DFT results

Compound  System  Functional  Remark  Passivation reaction energy (negative if exothermic) exchanging atoms with fcc Al and Si (Fermi level at mid-gap of Si0.75Ge0.25) [eV]
a Si dangling bond (backed by three O) with Al in place of the Si near the interface of SiO2 on Si0.75Ge0.25(110) strained to Si  4.3 Å into the amorphous SiO2 from interface 2  DFT-HSE06  one site in one model; a hybrid's energy for a metal is a doubtful reference; not checked against measurements  -1.60